Q: What does rev-vdW-DF2//r2SCAN+rVV10 give for GaMe3 adsorbed on α-cristobalite SiO2(101) with 4.9 F per nm² (molecular adsorption, coverage 0.61 nm⁻²) (remark: not checked against measurements)?
A: The binding energy to the surface (negative if bound) is -0.35 eV.

Task: estimate the rev-vdW-DF2 result for RuCp2 adsorbed on Ru(0001) precovered with 3.8 NH per nm² (1.59 nm² cell) (remark: this method missed its lab check on clean surfaces).
Answer: ΔE_ads (negative for stable adsorption) -0.74 eV

Q: What does r2SCAN+rVV10 give for B2H6 adsorbed on bare monoclinic HfO2(-111) (coverage 0.76 per nm², intact) (remark: not checked against measurements; at best metastable, as a reacted form is lower in r2SCAN+rVV10)?
A: The binding energy to the surface (negative if bound) is -0.61 eV.

Q: What does r2SCAN+rVV10 give for hexafluorobutadiene adsorbed on bare Mo(110) (molecular adsorption, coverage 0.89 nm⁻²) (remark: this method missed its lab check; at best metastable, as a reacted form is lower in r2SCAN+rVV10)?
A: The binding energy to the surface (negative if bound) is -3.27 eV.

Task: estimate the r2SCAN+rVV10 result for iPrOH adsorbed on Si(100)-(2×1), with one NH2 and one H on each dimer, and every NH2 on the same side of the row (molecular adsorption, coverage 0.85 nm⁻²) (remark: not checked against measurements).
Answer: binding energy to the surface (negative if bound) -0.65 eV

Q: What does RPBE-D3//r2SCAN+rVV10 give for acetic acid adsorbed on GaN(0001), with NH2 on three in four of the top Ga atoms and NH3 on the rest (molecular adsorption, coverage 0.95 nm⁻²) (remark: not checked against measurements; the slab has an unscreened polarization field; at best metastable, as a reacted form is lower in r2SCAN+rVV10)?
A: The binding energy to the surface (negative if bound) is -0.56 eV.

Task: estimate the ωB97M-V//r2SCAN+rVV10 result for fluorinated α-Al2O3(0001) (15.3 bridging F/nm²) with adsorbed CH4 (molecular adsorption, coverage 0.73 nm⁻²) (remark: not checked against measurements).
Answer: binding energy to the surface (negative if bound) -0.12 eV

Q: What does rev-vdW-DF2 give for H2 adsorbed on TiN(111) with a full monolayer of O at the next N lattice sites and 1/3 ML H bonded to the O (molecular adsorption, coverage 1.08 nm⁻²) (remark: not checked against measurements; an idealized termination)?
A: The binding energy to the surface (negative if bound) is -0.08 eV.